Computed values

| crystal | space group | method | relative energy E_rel (reference: Fd-3m structure) [meV per atom] |
|---|---|---|---|
| orthorhombic magnesium orthotitanate (Mg2TiO4) | Pbam | DFT-PBEsol | 58.08 |